DFT results

- Pb₃Hf₂SnO₉ [P3m1]: PBEsol computed band gap 3.0 eV
- Mg₂ZnCdSe₄ [Cm]: PBEsol (remark: without LO-TO splitting) highest zone-center phonon 293 cm-1
- Sr2HfSe4 [I4/mmm]: PBEsol elastic constant C44 12.51 GPa, Poisson's ratio (Hill average) 0.327, longitudinal speed of sound in a polycrystal 3.870 km/s, transverse speed of sound in a polycrystal 1.963 km/s, elastic Debye temperature 214.3 K
- PbSn₄S₅ [R3̄m]: PBEsol (remark: without LO-TO splitting) highest zone-center phonon 229 cm-1
- half-Heusler VFeSb, +1% uniaxial strain along [001]: PET-OMat-S (machine-learned potential) volume 16 Å³/atom
- Pb₂CdS₂Se [P3m1]: PBEsol (remark: without LO-TO splitting) highest zone-center phonon 234 cm-1
- BaBiS₃ [Imma]: r²SCAN density of states within about 0.2 eV of the Fermi level 0.489 states/eV per atom
- AlLaPt [P4/nmm]: r²SCAN+SOC formation energy -1.1 eV/atom
- BaSrLa2Pt8 [Immm]: r²SCAN+SOC density of states within about 0.4 eV of the Fermi level 0.592 states/eV per atom
- InGa4Sb3Te3 [Pmm2]: LAK (remark: doubtful: it includes the strain energy of another functional's geometry) energy of mixing from Ga5Sb3Te3 and In5Sb3Te3 in the Pmm2 structure 15.20 meV/atom
- Pt7Ni2 [P-31m], at 5 GPa: r²SCAN density of states within about 0.2 eV of the Fermi level 0.875 states/eV per atom, largest spin moment on one atom 1.206 μB
- ordered Sn₀.₆Ge₀.₄S₂ [P3̄m1], -1.6% biaxial strain in the (0001) plane: vdW-DF3-opt1 energy relative to the unstrained cell 5.646 meV/atom, mean in-plane stress, positive in tension -2.648 GPa
- Cu2HgSnTe4 [I-42m]: r²SCAN lowest optical phonon at the zone centre (negative if imaginary) 36.21 cm⁻¹
- KBrCl2 [R-3m]: vdW-DF2 formation energy -1.3 eV/atom
- IrNiCu₂ [Pmm2]: BLYP density of states within about 0.2 eV of the Fermi level 1.315 states/eV per atom, mean Fermi velocity 2.212 10⁵ m/s
- NbMoSe3Te [P3m1], -3% biaxial strain in the (0001) plane, other dimensions held: HSE06+D3(BJ) density of states within about 0.2 eV of the Fermi level 0.369 states/eV per atom, energy relative to the unstrained cell 28.23 meV/atom, mean in-plane stress, positive in tension -7.650 GPa